| Crystal | Symmetry | Functional | Result |
|---|---|---|---|
| Co₅Ir₃ | C2/c | r2SCAN meta-GGA | net magnetic moment μ 1.35 μ_B/atom |
| CsPdH₂ | Cmcm | r2SCAN meta-GGA | shear modulus 6.5 GPa; Young's modulus E 17.7 GPa; Poisson's ratio ν 0.36; ρ_calc 4.50 g/cc; incompressibility K 19.0 GPa; universal elastic anisotropy index 13 |
| Ba₂Pd₆InSb | R3̄m | r2SCAN meta-GGA | nearest-neighbour Pd–Sb distance 2.57 angstrom; nearest-neighbour Pd–In distance 2.65 angstrom; nearest-neighbour Ba–Pd distance 3.23 angstrom |
| ScB₃O₆ | C2 | r2SCAN meta-GGA | avg. Bader charge (Sc) 2.18 e; avg. Bader charge (B) 2.43 e; avg. Bader charge (O) -1.58 e |
| BaAu₂Ge₂ | I4/mmm | r2SCAN meta-GGA | width of the hyperbolic frequency range 0.15 eV; mean imaginary part of the interband dielectric function from 800 to 2500 nm 25 |
| BaSrPd | Imma | r2SCAN meta-GGA | density of states at the Fermi level 0.57 per eV per atom |
| Ru₅PtGa₆ | Immm | r2SCAN meta-GGA | worst-axis resistivity scaling figure of merit ρ0 × λ 12.2 ×10⁻¹⁶ Ω m² |
| SrIr2Sn2 | I4/mmm | r2SCAN meta-GGA | ωp 3.89 eV; Fermi-surface rms average of vF 6.86 ×10⁵ m/s; figure of merit ρ0λ 23.2 ×10⁻¹⁶ Ω m²; ωp,min 3.32 eV; maximum Drude plasma frequency 4.82 eV; ρ × λ (best axis) 17.1 ×10⁻¹⁶ Ω m² |
| Ca₃Pd₂Si₄ | C2/m | r2SCAN meta-GGA | absorption cross section per particle volume (C_abs/V) for a small sphere immersed in water, 400 to 700 nm 18 μm²/μm³; absorption cross section per particle volume (C_abs/V) for a small sphere immersed in water, 700 to 1350 nm 7.6 μm²/μm³ |
| La₂NiAuZn | P2₁/m | r2SCAN meta-GGA | nickel electric field gradient (Vzz) 7.91 ×10²¹ V/m²; nickel electric field gradient (EFG) asymmetry parameter 0.33; absolute value of eQV_zz/h at the nickel nucleus 31.0 MHz; Ni NQR frequency ν_NQR (highest line) 15.8 MHz; zinc electric field gradient (Vzz) -2.81 ×10²¹ V/m²; zinc electric field gradient (EFG) asymmetry parameter 0.26 |
| K3Ag2F7 | Ccce | r2SCAN meta-GGA | interband ε2 at 3 eV 0.03; interband ε2 at 5 eV 0.04 |
| VPd₅P | P4/mmm | r2SCAN meta-GGA | ΔEf -0.44 eV per atom |